DFT results

[r2SCAN ΔSCF on r2SCAN+rVV10 geometries] SiO₂(101) (α-cristobalite, single SiOH: 4.9 nm⁻²), C atom (in a molecule with no bond to the surface; bonded to 2 H, C and P) of intact adsorbed BuPO3H2, adsorbed at an areal density of 0.61/nm² (remark: its lab check passed, but had no case like this): carbon 1s ionisation energy referred to the adsorbate-free surface's vacuum level after calibration against a single measured line = 290.75 eV